Calculated properties

crystal, case, theory, remark, result
the reaction Al(CH3)3* → Al(CH3)2* + CH3* on Mo(110) precovered with 5.3 Br per nm², 1.12 nm² cell, r²SCAN+rVV10//rev-vdW-DF2, "the same calculation in rev-vdW-DF2 missed its lab check on clean surfaces' barriers; the layer rearranges into a higher form than its reference, and a lower one may exist", "Ea,app (from the gas-phase reactant) -1.09 eV"
the reaction Cu(acac)2* → Cu(CH3C(O)CHC(CH2)O)(acac)* + H* on Al-terminated θ-CuAl2(001) precovered with 2.7 C2H5 per nm², "1.83 nm² cell, acac: acetylacetonate", rev-vdW-DF2, this method missed its lab check on clean surfaces' barriers; the surface itself rearranges, "Ea,app (from the gas-phase reactant) -3.58 eV; coverage-induced shift of the transition-state energy from its clean-surface value, both relative to the gas phase -0.07 eV"
dissociation step *SiH(CH3)3 → *SiH(CH3)2 + *CH3 on the (110) facet of W, -, r²SCAN+rVV10//rev-vdW-DF2, "the same calculation in rev-vdW-DF2 missed its lab check; the path may rise further; it probably has a faster way to split; only an estimate, as no saddle converged; a reactant or product has no intact minimum", "Ea,app (from the gas-phase reactant) -1.07 eV"
"cleavage of adsorbed SiCl3N(C(CH3)(NCH3))(CH3) into surface-bound N,N'-dimethylacetamidinate and SiCl3 on the silicon-terminated (011) face of IrSi (axes chosen so that b < a < c)", "Me-amd: N,N'-dimethylacetamidinate", r²SCAN+rVV10//rev-vdW-DF2, "the same calculation in rev-vdW-DF2 missed its lab check; only an estimate, as no saddle converged", "Ea,app (from the gas-phase reactant) -0.92 eV"
elementary step cyclo[C(CH2CH3)(SiCl3)CHCHCHCH]_ads → cyclo[C(CH2CH3)(SiCl2)CHCHCHCH]_ads + Cl_ads at the Si-terminated NiSi2(111) surface, -, RPBE//rev-vdW-DF2, -, "Ea,app (from the gas-phase reactant) 1.83 eV"
reaction chd* → cyclo[CH2CHCHCHCHCH]* + H* on Ru(0001) precovered with 9.8 O per nm², "1.02 nm² cell, chd: 1,3-cyclohexadiene", r²SCAN+rVV10//rev-vdW-DF2, the same calculation in rev-vdW-DF2 missed its lab check on clean surfaces' barriers; any barrier to entering the layer is left out, "Ea,app (from the gas-phase reactant) -1.67 eV"
elementary step O2* → 2O* on Rh(111) in the presence of 1.9 acac* per nm², "1.57 nm² cell, acac: acetylacetonate", RPBE//rev-vdW-DF2, any barrier to entering the layer is left out, "Ea,app (from the gas-phase reactant) -0.81 eV"
the reaction Si2Cl6* → 2 SiCl3* on Si-terminated hexagonal MoSi2(10-11), -, RPBE//rev-vdW-DF2, "a lower path, on which other bonds change too, may exist; only an estimate, as no saddle converged", "Ea,app (from the gas-phase reactant) 2.13 eV"
dissociation of adsorbed SiCl2F2 into adsorbed SiClF2 and Cl on the Co/Si-terminated CoSi(100) surface, -, rev-vdW-DF2, this method missed its lab check; DFT didn't follow the whole path, "Ea,app (from the gas-phase reactant) -0.21 eV"
dissociation of adsorbed SiH3CH3 into adsorbed SiH2CH3 and H on the Ni/Si-terminated NiSi(111) surface, -, RPBE//rev-vdW-DF2, -, "Ea,app (from the gas-phase reactant) 0.48 eV"
reaction Ni(CO)4* → Ni(CO)3* + CO* on Al/Ni-terminated NiAl(110) precovered with 5.3 CH3 per nm², surface cell area 0.94 nm², rev-vdW-DF2, "this method missed its lab check on clean surfaces' barriers; counts from the reactant's rearranged layer; the top may be too high, as its layer is in a higher form than the reactant's; any barrier to entering the layer is left out", "Ea,app (from the gas-phase reactant) -0.29 eV"
the reaction Ti(N(CH3)2)4* → Ti(CH3NCH2)(N(CH3)2)3* + H* on Si-terminated C54-TiSi2(111), -, RPBE//rev-vdW-DF2, "the barrier may be too low, as DFT didn't follow the whole path", "Ea,app (from the gas-phase reactant) 1.74 eV"
SiCl2F2(ads) → SiClF2(ads) + Cl(ads) on Si-terminated tetragonal WSi2(112), -, RPBE//rev-vdW-DF2, the saddle is mainly another motion than the bond's breaking, "Ea,app (from the gas-phase reactant) 0.84 eV"
bond scission step SiI3N(C(CH3)(NCH3))(CH3)* → SiI2N(C(CH3)(NCH3))(CH3)* + I* on the Si termination of CoSi2(111), -, r²SCAN+rVV10//rev-vdW-DF2, the same calculation in rev-vdW-DF2 missed its lab check, "Ea,app (from the gas-phase reactant) -0.51 eV"
the reaction cyclo[CH2CH2CH2CH2CH2CH2CH2CH2]* → cyclo[CH2CH2CH2CH2CH2CH2CH2CH]* + H* on Ir(111), -, RPBE//rev-vdW-DF2, -, "Ea,app (from the gas-phase reactant) 1.42 eV"
scission of chemisorbed RuO3 into adsorbed RuO2 and adsorbed O on CsCl-type RuSi(110) with Ru/Si termination, -, RPBE//rev-vdW-DF2, "the surface itself rearranges; only an estimate, as no saddle converged; a reactant or product has no intact minimum", "Ea,app (from the gas-phase reactant) -2.69 eV"
dissociation of adsorbed AlF2I into adsorbed AlF2 and I on the Al/Ir-terminated IrAl(110) surface, -, optB88-vdW//rev-vdW-DF2, the same calculation in rev-vdW-DF2 missed its lab check; DFT didn't follow the whole path, "Ea,app (from the gas-phase reactant) -2.58 eV"
dissociation of adsorbed Al(C2H5)3 into adsorbed Al(C2H5)2 and C2H5 on mixed Al/Sc-terminated Al3Sc(111) precovered with 16.4 aluminum atoms per nm², surface cell area 1.16 nm², RPBE//rev-vdW-DF2, -, "Ea,app (from the gas-phase reactant) -0.09 eV; coverage-induced shift of the transition-state energy from its clean-surface value, both relative to the gas phase -0.28 eV"